Calculations on tetragonal CuRu4Y5 (P4/mmm) with r²SCAN yield an unscreened Drude plasma energy of 5.11 eV, an unscreened plasma energy (minimum over polarisation directions) of 5.02 eV, a lowest plasmon excitation energy of 11.65 eV, a −ε_1/ε_2 at 633 nm of 0.03, a solar absorptance of an opaque sample of 40 % and a VLT (10 nm film) of 32 %. With r²SCAN, we obtain for Ca3Au4Ga7 (C2/m) an unscreened plasma frequency of 4.15 eV, a root mean square (RMS) electron velocity on the Fermi surface of 6.24 ×10⁵ m/s, a figure of merit ρ_0λ of 19.2 ×10⁻¹⁶ Ω m², a min. plasma freq. of 3.29 eV, a plasma frequency along the direction where it is highest of 5.04 eV and a figure of merit ρλ along the optimal transport axis of 13.6 ×10⁻¹⁶ Ω m². Calculations on hexagonal InTaHf2C2 (P6_3/mmc) with r²SCAN yield an absolute value of eQV_zz/h at the tantalum nucleus of 488 MHz, a position of the highest-frequency peak in the tantalum NQR spectrum of 105 MHz, a principal EFG component V_zz at the In site of -23.3 ×10²¹ V/m², an asymmetry parameter of the electric field gradient at In of 0.00, an absolute value of eQV_zz/h at the indium nucleus of 435 MHz and a position of the highest-frequency peak in the indium NQR spectrum of 72.6 MHz. Calculations on Sc2Co3Sn (P63/mmc) with r²SCAN yield a Sn 5p orbital occupancy per atom of 3.5 and a Sn 5p-band center vs. E_F (occupied states) of -3.47 eV. Calculations on tetragonal SnPd6V (P4/mmm) with r²SCAN yield a principal EFG component V_zz at the V site of -2.16 ×10²¹ V/m², an asymmetry parameter of the electric field gradient at V of 0.00, an absolute value of eQV_zz/h at the vanadium nucleus of 2.71 MHz, a position of the highest-frequency peak in the vanadium NQR spectrum of 0.582 MHz, a principal EFG component V_zz at the Sn site of 1.04 ×10²¹ V/m² and an asymmetry parameter of the electric field gradient at Sn of 0.00. With r²SCAN, we obtain for orthorhombic V2NbKO8 (Pnma) a ΔE(VB1–VB2) of 0.00 eV. Calculations on orthorhombic Ga5InMg6 (Immm) with r²SCAN yield a C_abs/V of a small sphere in water (400–700 nm) of 8.1 μm²/μm³ and a C_abs/V of a small sphere in water (700–1350 nm) of 2.5 μm²/μm³. With HSE, we obtain for orthorhombic ReLaNa2N4 (Pmn2_1) a calculated direct band gap of 3.58 eV, a calculated band gap with SOC of 3.54 eV and a calculated lowest direct energy gap with spin–orbit effects of 3.56 eV. Calculations on monoclinic SnCuTeO6 (C2/c) with r²SCAN yield a hole effective mass along the b axis of 6.4 m_e, a hole mass along an axis tilted 9° from [101] of 6.8 m_e and a hole mass along an axis tilted 22° from [10−1] of 11 m_e. Calculations on tetragonal AlGa5 (I4/mcm) with r²SCAN yield a real part of the dielectric function at 633 nm of -48 and an imaginary relative permittivity (2nk) at 633 nm of 26. Calculations on monoclinic GaFeBi2O6 (P2_1/c) with r2SCAN+U yield an electron density-of-states effective mass of 7.1 m_e, an effective DOS N_c (T = 300 K) of 4.8e+20 cm⁻³, an energy separation to the next conduction band of the same spin of 0.00 eV, a hole effective mass m_p* of 2.0 m_e, a valence-band density-of-states effective mass of 4.4 m_e and a N_v at 300 K of 2.3e+20 cm⁻³. With r²SCAN, we obtain for monoclinic Eu(CH3ON)2(HCO2)3 (C2) a depth of the other spin channel's band edge below the valence band maximum of 0.20 eV and a fully spin-polarised energy range at the bottom of the conduction band of 3.87 eV. Calculations on rhombohedral KFeSe2O8 (R-3) with r2SCAN+U yield a splitting between the top valence band and the next same-spin band of 0.00 eV. With r²SCAN, we obtain for tetragonal Rh6VHf (P4/mmm) a Hf 5d orbital occupancy per atom of 2.9, a Hf 5d-band center vs. E_F (occupied states) of -3.06 eV, a V 3d orbital occupancy per atom of 3.7, a V 3d-band center vs. E_F (occupied states) of -2.24 eV, a Rh 4d orbital occupancy per atom of 8.2 and a Rh 4d-band center vs. E_F (occupied states) of -2.90 eV. With r2SCAN+rVV10, we obtain for hexagonal InY2RbSe4 (P-6m2) a principal EFG component V_zz at the Rb site of -6.45 ×10²¹ V/m², an asymmetry parameter of the electric field gradient at Rb of 0.00, an absolute value of eQV_zz/h at the rubidium nucleus of 20.8 MHz, a position of the highest-frequency peak in the rubidium NQR spectrum of 10.4 MHz, a principal EFG component V_zz at the Y site of 0.90 ×10²¹ V/m² and an asymmetry parameter of the electric field gradient at Y of 0.00. With r²SCAN, we obtain for orthorhombic Al5Ni2Sr (Immm) a mean interband ε″ (800–2500 nm) of 33. Calculations on orthorhombic CoCd2AgF8 (Cmmm) with r2SCAN+U yield a N(E_F) of 0.10 per eV per atom. Calculations on LaCu2Sn2 (C2/m) with r²SCAN yield a principal EFG component V_zz at the La site of 4.24 ×10²¹ V/m², an asymmetry parameter of the electric field gradient at La of 0.53, an absolute value of eQV_zz/h at the lanthanum nucleus of 21.1 MHz, a position of the highest-frequency peak in the lanthanum NQR spectrum of 4.39 MHz, a principal EFG component V_zz at the Cu site of -0.95 ×10²¹ V/m² and an asymmetry parameter of the electric field gradient at Cu of 0.77. With r²SCAN, we obtain for hexagonal AlNi3MnLa (P-6m2) a calculated density of 7.03 g/cm3. Calculations on rhombohedral InGeSe (R-3m) with r²SCAN yield a r²SCAN bandgap excluding SOC of 0.43 eV. With r2SCAN+rVV10, we obtain for monoclinic InGeF3 (Cm) an electron density-of-states effective mass of 0.97 m_e, an effective DOS N_c (T = 300 K) of 2.4e+19 cm⁻³, a gap to the next-higher conduction band of 1.81 eV, a hole effective mass m_p* of 0.88 m_e, a valence-band density-of-states effective mass of 1.1 m_e and a N_v at 300 K of 3.1e+19 cm⁻³. With r2SCAN+rVV10, we obtain for tetragonal SnAg2Cl4 (I4_1/amd) an electron mass m* in the basal (ab) plane of 0.70 m_e and an electron effective mass m_e* along the c direction of 1.4 m_e. With r²SCAN, we obtain for hexagonal ZnLiGe (P-6m2) a real part of the dielectric function at 633 nm of 22 and an imaginary relative permittivity (2nk) at 633 nm of 26. With r2SCAN+U, we obtain for UNpO5 (C2/c) an enthalpy of formation of -3.33 eV per atom.